{"formula": "TaS3 (10-1) covered by LaMg3 (110)", "xc": "r2SCAN+rVV10", "work of separation [J/m²]": 1.69, "shortest distance across [Å]": 2.43, "contact potential [eV]": -1.18}
{"formula": "W2C (010) covered by PrHg (111)", "xc": "r2SCAN+rVV10", "work of separation [J/m²]": 3.61, "shortest distance across [Å]": 2.54, "contact potential [eV]": -1.84}
{"formula": "ZnGeAs2 (110) covered by SrNb2O6 (010)", "xc": "r2SCAN+rVV10", "work of separation [J/m²]": 0.62, "shortest distance across [Å]": 1.90, "interface dipole [eV]": -1.16}
{"formula": "RbLuS2 (10-14) covered by BaCu4S3 (011)", "xc": "r2SCAN+rVV10", "work of separation [J/m²]": 0.72, "shortest distance across [Å]": 2.27, "interface dipole [eV]": 0.61}
{"formula": "AgInTe2 (110) covered by CdZnTe2 (112) [zincblende (110)], coincidence cell 2", "xc": "r2SCAN+rVV10", "work of separation [J/m²]": 0.76, "shortest distance across [Å]": 2.63, "interface dipole [eV]": -0.04}
{"formula": "ZrB12 (111) covered by TaAs2 (10-1)", "xc": "r2SCAN+rVV10", "work of separation [J/m²]": 2.05, "shortest distance across [Å]": 2.07, "contact potential [eV]": -0.17}
{"formula": "CaCd2P2 (10-11) covered by TiAlN2 (001) [rock salt (100)]", "xc": "r2SCAN+rVV10", "remark": "this method failed a lab check: work of separation", "work of separation [J/m²]": 0.82}
{"formula": "tetragonal PbTiO3 (100) covered by rhombohedral Ga2O3 (0001)", "xc": "r2SCAN+rVV10", "work of separation [J/m²]": 1.52, "shortest distance across [Å]": 1.89, "interface dipole [eV]": 0.67}
{"formula": "KPrS2 (0001) covered by TbAsO4 (100)", "xc": "r2SCAN+rVV10", "work of separation [J/m²]": 0.21, "shortest distance across [Å]": 2.78, "interface dipole [eV]": 0.83}
{"formula": "HfSe2 (0001) covered by Pd2Si (0001)", "xc": "r2SCAN+rVV10", "remark": "this method failed a lab check: work of separation", "work of separation [J/m²]": 1.02}
{"formula": "P6/mmm La10Si8O3(10-10) on R-3m LiCoO2(0001)", "xc": "r2SCAN+rVV10", "remark": "this method failed a lab check: work of separation", "work of separation [J/m²]": 1.33}
{"formula": "CaAg (010) covered by LaBi (100)", "xc": "r2SCAN+rVV10", "work of separation [J/m²]": 0.92, "shortest distance across [Å]": 3.07, "contact potential [eV]": 1.00}
{"formula": "P4/nmm HfSiS(001) on P4/mmm MnPt(001)", "xc": "r2SCAN+rVV10", "work of separation [J/m²]": 1.66, "shortest distance across [Å]": 2.30, "contact potential [eV]": -0.35}
{"formula": "TiSi2 (010) [Cmcm] covered by Co2Si (100)", "xc": "r2SCAN+rVV10", "work of separation [J/m²]": 5.68, "shortest distance across [Å]": 2.11, "contact potential [eV]": -1.22}
{"formula": "Ca2SnO4 (101) covered by LaSb (100)", "xc": "r2SCAN+rVV10", "remark": "this method failed a lab check: work of separation", "work of separation [J/m²]": 0.87}
{"formula": "InGaN2 (010) [wurtzite (10-10)] covered by CuScO2 (10-10)", "xc": "r2SCAN+rVV10", "work of separation [J/m²]": 1.20, "shortest distance across [Å]": 2.26, "interface dipole [eV]": 0.29}